Simulation summary

monoclinic Cm<sub>2</sub>Mo<sub>3</sub>Si<sub>4</sub> (space group P2<sub>1</sub>/c, monoclinic) by r2SCAN -> enthalpy of formation -0.6 eV per atom